First-principles data

At the r²SCAN level, InTaF6 in R-3 shows a cell volume per atom of 16.3 Å^3/atom.